1. cubic LaMg(100)/cubic CaF<sub>2</sub>(111) contact: r2SCAN+rVV10 with HSE06 band edges (remark: this method failed a lab check: a barrier's change between two metals on one substrate) n-type Schottky barrier 1.47 eV, p-type Schottky barrier 8.03 eV
2. rhombohedral RbNdS<sub>2</sub>(0001)/rhombohedral Al<sub>2</sub>O<sub>3</sub>(0001) junction: r2SCAN+rVV10 with HSE06 band edges (remark: 4f levels left out) VBO (RbNdS<sub>2</sub> − Al<sub>2</sub>O<sub>3</sub>) 2.66 eV, CBO (RbNdS<sub>2</sub> − Al<sub>2</sub>O<sub>3</sub>) -2.46 eV
3. I-42d AgAlSe2(103) on I-42d AgInSe2(103): r2SCAN+rVV10 ideal work of separation (W<sub>sep</sub>) 1.31 J/m^2, minimum atom–atom distance between film and substrate 2.39 Å, interface dipole Δ 0.507 eV
4. V(110) coating on Al-terminated 211 MAX-type Ti<sub>2</sub>AlC(0001): r2SCAN+rVV10 separation work 3.90 J/m^2, W<sub>adh</sub> (upper limit 2 × metal surface energy) 3.90 J/m^2, equilibrium contact angle 70.4 °, equilibrium interfacial distance d<sub>0</sub> 2.11 Å
5. Fm-3m Ag(100) on Fm-3m SrS(100): r2SCAN+rVV10 with HSE06 band edges (remark: this method failed a lab check: a barrier's change between two metals on one substrate) n-type Schottky barrier 1.07 eV, p-type Schottky barrier 2.35 eV
6. monolayer WSi2N4 on ZrN(100): r2SCAN+rVV10 ideal work of separation (unrelaxed) 0.587 J/m^2, monolayer–substrate separation 3.01 Å, contact work function 2.22 eV, shift of the vacuum level caused by the 2D overlayer 0.621 eV
7. Pm-3m SrTiO3(100) on Cmcm Sr3Sn2O7(100): r2SCAN+rVV10 ideal work of separation (W<sub>sep</sub>) 2.95 J/m^2, minimum atom–atom distance between film and substrate 1.93 Å, interface dipole Δ 2.07 eV
8. antiperovskite Sr<sub>3</sub>BiN(110)/orthorhombic BaMgF<sub>4</sub>(010) junction: r2SCAN+rVV10 with HSE06 band edges VBO (Sr<sub>3</sub>BiN − BaMgF<sub>4</sub>) 7.33 eV, CBO (Sr<sub>3</sub>BiN − BaMgF<sub>4</sub>) -1.41 eV
9. Ba<sub>2</sub>Zn<sub>3</sub>As<sub>2</sub>O<sub>2</sub> (space group I4/mmm), (1 0 5) slab: DFT-r2SCAN ionization energy 3.38 eV
10. AlGaN (12.5% Al)/GaN interface, (0001) orientation, at the in-plane lattice constant of AlN: HSE06+SOC (remark: this method failed a lab check: barrier for holes) VBO (Al<sub>0.125</sub>Ga<sub>0.875</sub>N − GaN) -0.117 eV
11. CrB-type ScGa: DFT-r2SCAN formation energy per atom -0.68 eV/atom
12. tetragonal PbClF(001)/tetragonal ZnF<sub>2</sub>(110) junction: r2SCAN+rVV10 with HSE06 band edges VBO (PbClF − ZnF<sub>2</sub>) 1.59 eV, CBO (PbClF − ZnF<sub>2</sub>) -0.281 eV
13. tetragonal MnO<sub>2</sub>(110)/orthorhombic YF<sub>3</sub>(010) stack: r2SCAN+rVV10 ideal work of separation (W<sub>sep</sub>) 0.825 J/m^2, minimum atom–atom distance between film and substrate 1.83 Å, interface dipole Δ 0.667 eV
14. monolayer GeS on ZrN(100): r2SCAN+rVV10 with HSE06 band edges (remark: the sheet didn't stay whole; this method failed a lab check: a barrier's change between two contacts, against spectra) n-type Schottky barrier 0.365 eV, p-type Schottky barrier 2.03 eV
15. rhombohedral MoB<sub>2</sub>(10-14)/cubic TiC(100) stack: r2SCAN+rVV10 ideal work of separation (W<sub>sep</sub>) 2.96 J/m^2, minimum atom–atom distance between film and substrate 1.60 Å, CPD 0.234 eV
16. hexagonal Cd(0001)/tetragonal CuGaTe<sub>2</sub>(103) stack: r2SCAN+rVV10 (remark: this method failed a lab check: work of separation) ideal work of separation (W<sub>sep</sub>) 0.728 J/m^2
17. orthorhombic NiGe(101)/proustite Ag<sub>3</sub>AsS<sub>3</sub>(11-20) stack: r2SCAN+rVV10 minimum atom–atom distance between film and substrate 2.21 Å, interface dipole Δ -0.227 eV
18. cubic TiC(100)/tetragonal ZnGa<sub>2</sub>Te<sub>4</sub>(100) stack: r2SCAN+rVV10 minimum atom–atom distance between film and substrate 3.05 Å, interface dipole Δ 0.150 eV
19. face-centered cubic Ag(111)/tetragonal SrWO<sub>4</sub>(112) stack: r2SCAN+rVV10 minimum atom–atom distance between film and substrate 2.31 Å, interface dipole Δ 0.464 eV
20. hexagonal Ru<sub>7</sub>B<sub>3</sub>(0001)/fcc Au(111) stack: r2SCAN+rVV10 ideal work of separation (W<sub>sep</sub>) 3.43 J/m^2, minimum atom–atom distance between film and substrate 2.72 Å, CPD -0.575 eV
21. amorphous Zr<sub>0.7</sub>Al<sub>0.3</sub>O<sub>1.85</sub>/GaN insulator-semiconductor interface: r2SCAN with hybrid band edges (remark: a learned potential made the glass) valence band offset (VBO, barrier for holes from GaN into Zr<sub>0.7</sub>Al<sub>0.3</sub>O<sub>1.85</sub>) 1.38 eV
22. Fe(110) coating on X2 oxyorthosilicate-type Y<sub>2</sub>SiO<sub>5</sub>(001): r2SCAN+rVV10 equilibrium interfacial distance d<sub>0</sub> 1.56 Å
23. Pnma Ni3B(011) on Pca21 ZrO2(100): r2SCAN+rVV10 with HSE06 band edges (remark: this method failed a lab check: a barrier's change between two metals on one substrate) n-type Schottky barrier 1.64 eV, p-type Schottky barrier 3.86 eV
24. hexagonal Ti(10-10)/cubic LiI(100) stack: r2SCAN+rVV10 (remark: this method failed a lab check: work of separation) ideal work of separation (W<sub>sep</sub>) 0.929 J/m^2